We ran DFT (r2SCAN) on Al substituting for Sc at the coincidence interface of Al3Sc(111) with Ti-terminated TiN(111) (one antisite atom per 0.87 nm², matched at 1:4 surface cells, rotated by 0°, TiN strained by -3.4% and -3.4%) (remark: this method missed its lab check; an idealized interface, with no sites tried inside the TiN; the conductor would break within itself first) and found that its negative of the Rice–Wang embrittling potency for an antisite atom on the TiN fracture surface is 1.51 eV and its ΔW_sep per area (antisite on the TiN fracture surface) is 0.28 J m-2.
When an O atom (bonded to 2 In and 1 Zn; to 1 In, 1 Ga and 1 Zn without the defect; 2.19 Å from the defect) at an O vacancy (charge +2; the missing O was bonded to 2 In and 1 Zn; nearest metals Zn at 2.0 Å, In at 2.0 Å, In at 2.6 Å, Ga at 3.1 Å and Ga at 3.2 Å) in amorphous InGaZnO4 (cooled at 270 K/ps) is calculated with DFT (r2SCAN) (remark: not checked against measurements; a learned potential made the glass; without the cell's charged background, about 0.2 eV higher per unit of positive charge; with the core hole its sign may differ), the O 1s BE shift (initial state only) vs. mean O BE of the defect-free film is -0.18 eV and the ΔEB(O 1s, initial state) with respect to the same site in the defect-free cell is 0.19 eV.
When the aqueous cleavage of the Ta-N bond of TaO(OH)2-NHTaO(OH)2 (a cluster model of the oxidised surface of a nitride of Ta) by OH⁻ (3 further explicit waters, etchant at 1 mol/L, hydrolysis) is calculated with PBE0-D3(BJ)/SMD//B3LYP-D4 (remark: this method missed its lab check; the metal has fewer neighbors than in many solids, so may react far more easily than its film; the metal may hold too few waters; ωB97M-V's barriers on metals are below measured ones; forms with a further bridge, which can be much lower, were left out), the ΔG‡(25 °C, largest rise from reactants or any earlier minimum) is 30.6 kJ mol⁻¹ and the log10 of the Eyring rate constant per bond (s⁻¹) at 25 °C and 1 M etchant is 7.4.
When ion-pair dissociation of gaseous Si(SiH3) into Si⁺ and SiH3⁻ by electron impact is calculated with B2GP-PLYP-D3(BJ)//ωB97X-D3(BJ) (remark: not checked against measurements), the thermodynamic threshold energy at 0 K is 9.21 eV.
When an O atom (bonded to 1 Al at 1.74 Å and 2 Hf at 1.99 to 2.76 Å; 3.2 Å from the defect's centre; 1.3 Å into the amorphous Al2O3 from the interface) at an O vacancy (charge -2; 0.5 Å into the amorphous Al2O3 from the interface) in a stack of amorphous HfO2 on an amorphous Al2O3 substrate is calculated with r2SCAN ΔSCF on HSE06 geometries (remark: atoms' shifts narrowly missed their lab check; one small model of the interface; the band offset between the layers probably has the wrong sign), the O 1s chemical shift from the average binding energy in the bulk-like region of the amorphous HfO2 in the absence of the defect is -0.31 eV.
We ran ωB97M-V//r2SCAN+rVV10 on the reaction O-H* + Hf(NEtMe)4 → O-Hf(NEtMe)3* + HNEtMe (Hf(NEtMe)4 = tetrakis(ethylmethylamido)hafnium) on hydroxylated m-ZrO2(-111) with 4.5 bridging OH/nm² (1.33 nm² cell) (remark: r2SCAN+rVV10 missed its lab check on barriers; includes a rearrangement of the surface) and found that its activation barrier from the adsorbed state is 0.38 eV.
When Cl migration by the vacancy mechanism in MgO (space group Fm-3m) (path: the lowest for long-range travel, on O's site, paired with a vacancy of O, charge +1) is calculated with DFT (r2SCAN) (remark: a doubtful electronic state; not checked against measurements), the diffusion barrier is 4.60 eV.
When (Ca, Ti)-codoped w-GaN with Ca on 8.33% and Ti on 8.33% of cation sites (stress-free, one quasi-random Ga40Ca4Ti4N48 cell, uniform polarization reversal through the layered hexagonal structure) is calculated with DFT (LDA) (remark: the same calculation in r2SCAN+rVV10 missed its lab check; real films switch at far lower fields), the intrinsic coercive field from the maximum slope of the switching path, forward is 32.2 MV/cm and the intrinsic coercive field from the maximum slope of the switching path, backward is 31.1 MV/cm.
When Al-site Si at the [001] symmetric tilt Σ5 (310) boundary in the L1₂ intermetallic Al3Sc (one solute atom per 1.06 nm²) is calculated with DFT (PBEsol) (remark: not checked against measurements), the Rice-Wang embrittlement energy per solute atom, signed negative for embrittlers and positive for cohesion enhancers, solute at its lowest-energy site on either fracture surface is -0.17 eV.
When B bound to a monovacancy in Cu (copper) (space group #225) (B next to 12 Cu, including the vacancy's formation, B taken from B2H6 with release of H2) is calculated with PBEsol on rescaled r2SCAN geometries (remark: not checked against measurements), the solution energy E_sol excluding zero-point energy is 1.81 eV and the impurity solution energy after r2SCAN zero-point correction is 1.40 eV.
When interstitial B in cubic Y2O3 (space group Ia-3) is calculated with DD-RSH-CAM (remark: a lower state may be missing; the host's gap may be too wide; this method missed its lab check), the charge-state transition level (+/0) referenced to the VBM is 5.77 eV, the charge-state transition level (+/0) under the CBM is 1.31 eV, the charge-state transition level (0/-) referenced to the VBM is 6.12 eV and the charge-state transition level (0/-) under the CBM is 0.96 eV.
When the mean spectrum of 8 random O atoms in amorphous indium gallium zinc oxide with an atomic ratio of In:Ga:Zn = 1:3:2 (defect-free, quenched sample 4, 1 eV broadening, energy scale calibrated to ZnO's measured peak) is calculated with LAK with a full core hole on r2SCAN geometries (remark: not checked against measurements; a learned potential made the glass), the oxygen K-shell absorption cross-section σ at the spectrum's only peak is 0.93 Mb.
When an O atom (bonded to 3 In; 2.53 Å from the defect) at interstitial H (charge +1; as a hydroxyl; nearest metals In at 2.6 Å, In at 2.6 Å, In at 2.7 Å, Ga at 2.8 Å and In at 3.0 Å) in amorphous In-Ga-Zn oxide (In:Ga:Zn = 4:2:3) is calculated with DFT (r2SCAN) (remark: such values missed their lab check; a learned potential made the glass), the ¹⁷O quadrupolar coupling constant C_Q is 5.72 MHz and the asymmetry parameter of the nuclear quadrupole interaction is 0.30.
When the cleavage of the Ti–O bond by HF in water for the TiF3-OTi(OH)3 cluster model of TiO2 (3 further explicit waters, etchant at 1 mol/L, a path on which the metal first binds the new group) is calculated with ωB97M-V/SMD//B3LYP-D4 (remark: this method missed its lab check; no saddle was found, so a constrained structure stands in for it; includes the metal's uptake of water; the metal may hold too few waters; forms with a further bridge, which can be much lower, were left out), the ΔE(TS2, Ti–O cleavage) relative to separated reactants is -89.1 kJ mol⁻¹.
We ran ωB97M-V/SMD//B3LYP-D4 on the first intermediate in the aqueous cleavage of the Si-N bond of Si(NH2)F2-N(SiH3)2 (a cluster model of silicon nitride) by HF (3 further explicit waters, etchant at 1 mol/L, associative path; at this point: adduct) and found that its Wiberg bond index (WBI) for the Si-N bond to the departing group is 0.77, its IAO atomic charge at the Si centre is 1.95 e and its IAO charge on the leaving N is -1.33 e.
When an Os atom occupying a Hf lattice site (Os_Hf) in monoclinic hafnium oxide (in its lowest form at each charge) is calculated with DD-r2SCAN (remark: the supercell may bias an open shell's anisotropy; not checked against measurements), the lowest principal value of the defect elastic dipole, q = +1, Fermi energy at the valence-band maximum (expansion positive) is -12.2 eV, the intermediate principal value of the force dipole tensor (elastic dipole, positive for dilation of the crystal) in the +1 charge state, EF at the valence band top is -2.4 eV and the P_max(q = +1, EF = E_VBM), largest eigenvalue of the elastic dipole tensor (positive = expansion) is 4.8 eV.
We ran ωB97M-V/SMD//B3LYP-D4 on the first intermediate in the aqueous cleavage of the Si-O bond of Si(OH)2F-OSi(OH)3 (a cluster model of SiO2) by water (helped by H2PO4⁻) (3 further explicit waters, etchant at 1 mol/L, associative path; at this point: adduct) and found that its Wiberg bond index (WBI) for the Si-O bond to the departing group is 0.67, its IAO atomic charge at the Si centre is 1.93 e and its IAO charge on the leaving O is -1.03 e.
We ran rev-vdW-DF2//r2SCAN+rVV10 on the reaction Cl* + H* → HCl(g) (recombinative desorption) at neighbouring atoms of two dimers in one row (Si-Cl and Si-H) on otherwise clean Si(001)-(2×1) with one subsurface C atom directly below the reaction site (2.36 nm² cell) (remark: r2SCAN+rVV10 missed its lab check on barriers; a bare dimer is flat rather than buckled in some state; a state with two lone dangling bonds may have a lower, spin-polarized form) and found that its activation energy Ea is 2.41 eV and its max(Ej − Ei) over all states i and later states j of the reaction path, including the desorbed state is 2.85 eV.
When an O atom (neighbours Zn at 1.83 Å (which has 3 O), Zn at 2.00 Å (4 O), Zn at 2.01 Å (4 O), Zn at 2.18 Å (4 O); 2.49 Å from the defect) at an O vacancy (charge +1; the missing O was bonded to 4 Zn; nearest metals Zn at 2.0 Å, Zn at 2.0 Å, Zn at 2.1 Å, Zn at 2.2 Å and Zn at 2.8 Å) in amorphous gallium-zinc oxide (1:5 Ga:Zn) is calculated with HSE06 on r2SCAN geometries (remark: not checked against measurements; a learned potential made the glass; it may ionize in a larger cell; this form is never the stable one in HSE06), the A_iso(¹⁷O) is -54.8 MHz, the smallest-magnitude principal value of the ¹⁷O hyperfine tensor is -48.8 MHz, the ¹⁷O hyperfine coupling Ayy (intermediate-magnitude principal value) is -49.1 MHz and the ¹⁷O hyperfine tensor eigenvalue of greatest magnitude is -66.5 MHz.
When the ligand transfer F* + AlCl(CH3)2 → Cl* + AlF(CH3)2, which hands Cl to a top Al atom (originally bonded to 5 F) on AlF3 in amorphous form (1.39 nm² cell) is calculated with HSE06-D3(BJ)//r2SCAN+rVV10 (remark: not checked against measurements; one site of one small amorphous model), the adsorption energy before reaction (negative if bound) is -2.05 eV, the reaction energy from the separated reactants to the separated products is 0.09 eV, the reaction energy from the separated reactants to the adsorbed products, before desorption is -1.11 eV and the desorption energy of the volatile product is 1.20 eV.
We ran ωB97M-V//r2SCAN+rVV10 on B2H6 on Si0.5Ge0.5(100) whose Si–Ge dimers carry OH on Si and H on Ge, alternating sides along the row (coverage 0.82 per nm², intact) (remark: not checked against measurements; one random arrangement of the alloy) and found that its electronic adsorption energy ΔE_ads, exothermic negative is -0.32 eV.
We ran ωB97M-V//ωB97X-D3(BJ) on gaseous SnMe3(SMe) (name: (methanethiolato)trimethyltin) (remark: not checked against measurements; the ion is at best metastable) and found that its adiabatic electron affinity Eea is -0.13 eV and its vertical detachment energy of the anion is 1.34 eV.
When Hf at a substitutional site (Hf_Mo) in Mo (molybdenum) (space group #229) is calculated with RPBE (remark: the same calculation in PBEsol missed its lab check), the elastic dipole P, with Pij = P δij (positive for expansion of the host) is 7.1 eV.
We ran DFT (PBEsol) on wz-AlN with a cation-site Lu concentration of 33.3% (stress-free, one quasi-random Al32Lu16N48 cell) (remark: not checked against measurements) and found that its a-axis lattice parameter is 3.317 Å and its lattice constant c is 5.102 Å.
We ran r2SCAN with spin–orbit coupling + Boltzmann transport with a constant mean free path on the Y-Zn compound YZn3 (space group #62) (r2SCAN structure, axes b < a < c) (remark: not checked against measurements) and found that its transverse ordinary magnetoresistance Δρ/ρ0 (three-axis mean, B × mean free path = 100 T·nm) is 4.3 %, its transverse ordinary magnetoresistance Δρ/ρ0 (three-axis mean, B × mean free path = 1000 T·nm) is 75 %, its longitudinal orbital magnetoresistance Δρ/ρ at Bℓ = 100 T nm, averaged over three axes is 0.73 % and its longitudinal orbital magnetoresistance Δρ/ρ at Bℓ = 1000 T nm, averaged over three axes is 9.7 %.
When B substituting for Si at the tetragonal MoSi2(110)/Ti-terminated TiN(111) coincidence interface (one solute atom per 0.71 nm², matched at 4:9 surface cells, rotated by 0.1°, TiN strained by 0.9% and 0.6%) is calculated with DFT (PBEsol) (remark: the same calculation in r2SCAN missed its lab check; an idealized interface, with no sites tried inside the TiN; the conductor would break within itself first), the Rice-Wang change in cleavage work per impurity atom (negative when embrittling), impurity left on the MoSi2 side of the cleaved interface is 0.76 eV.
When an unsupported (111) nanosheet comprising 5 cationic layers of orthorhombic Pca21-Hf0.5Zr0.5O2 (polar axis c, Hf and Zr in alternate planes, at +1.5% biaxial strain, bare) is calculated with r2SCAN+rVV10 (remark: not checked against measurements), the energy of the equally strained parent crystal relative to the unstrained bulk monoclinic (P21/c) phase is 55.6 meV per cation and the vacuum level offset ΔE_vac (positive polar face minus negative polar face) is -1.28 eV.
We ran DFT (r2SCAN) on a metal with a share of the trapped electrons at an O vacancy (charge 0) in amorphous indium gallium zinc oxide with an atomic ratio of In:Ga:Zn = 1:2:1 (remark: such values missed their lab check, which had only other elements; a learned potential made the glass; some sites include a lasting rearrangement of the glass) and found that its average magnitude of C_Q = e²qQ/h for ¹¹⁵In over 11 sites where the species is In is 288 MHz, its min abs(C_Q) for ¹¹⁵In over 11 sites where that atom is In is 147 MHz, its max abs(C_Q) for ¹¹⁵In over 11 sites where that atom is In is 380 MHz, its site-to-site variation in the absolute ¹¹⁵In quadrupole coupling constant C_Q (1σ, 11 indium sites) is 77 MHz, its site-averaged magnitude of C_Q for ¹¹⁵In coordinated to 4 O (7 sites) is 310 MHz and its site-averaged magnitude of C_Q for ¹¹⁵In coordinated to 5 O (3 sites) is 209 MHz.
We ran ωB97M-V//ωB97X-D3(BJ) on Te(SiH3)2(g) dissociating to Te(SiH3)(g) and SiH3(g) (remark: not checked against measurements) and found that its D_0 is 2.68 eV.
We ran hybrid DFT (HSE06) on Bi at a substitutional site (Bi_C) in C (carbon) (space group #227) and found that its nearest-neighbour Bi–C distance, charge state +1 is 1.91 Å, its off-center displacement of Bi (charge state +1) is 0.01 Å, its nearest-neighbour Bi–C distance, charge state 0 is 1.95 Å, its off-center displacement of Bi (charge state 0) is 0.05 Å, its nearest-neighbour Bi–C distance, charge state -1 is 1.98 Å and its off-center displacement of Bi (charge state -1) is 0.12 Å.
When the gas-phase reaction Al(CH3CH(CH3)O)(CH3)2 + cyclo[CH2SiH2CH2SiH2] → Al(CH2SiH2CH2SiH2OCH(CH3)2)(CH3)2 (second reactant: a molecular model of a carbosilane ring of two Si; surface modeled: a low-k organosilicate) is calculated with PW6B95-D3(BJ)//ωB97X-D3(BJ) (remark: not checked against measurements; another of the model's groups binds in the highest saddle, which may lie too low), the enthalpy of activation at 298 K (singlet pathway, from separated reactants) is -13.5 kJ mol⁻¹.
We ran DFT (PBEsol) on the open ledge with line direction [1-100] on the (0001)-oriented surface of Ti (titanium) (space group #194) (unreconstructed, one layer high, from the vicinal (11-24) surface with terraces 2.9 Å wide, mean of two alternating steps) (remark: such dipoles came out smaller than the few measured ones) and found that its step dipole per period along the edge (positive values lower the work function) is 0.587 D.